First-principles data

Within TASK, C_O + F near the interface of amorphous SiO₂ on amorphous InGaZnO₄ (1.7 Å deep in a-InGaZnO₄, measured from interface 1) (remark: one site in one model; a metastable level in HSE06; the passivant doesn't stay bonded at the defect; includes a wider rearrangement of the stack; the same calculation in HSE06 missed its lab check) is found to have a (+1/0) charge transition level above the VBM of amorphous InGaZnO₄ of 1.33 eV.